Formula; Symmetry; Functional; Result
Cr₂ZrO₇; Pnnm, no. 58; r²SCAN+U; formation energy from the elements -2.3 eV/atom
BaSr2Mg2In2; R-3m; r2SCAN; "per-atom electron population of the occupied Ba(5p) states 6.0; centre of gravity of the occupied Ba 5p states with respect to the Fermi energy -14.18 eV; per-atom electron population of the occupied In(5s) states 1.6; centre of gravity of the occupied In 5s states with respect to the Fermi energy -5.20 eV; per-atom electron population of the occupied In(5p) states 3.9; centre of gravity of the occupied In 5p states with respect to the Fermi energy -1.07 eV"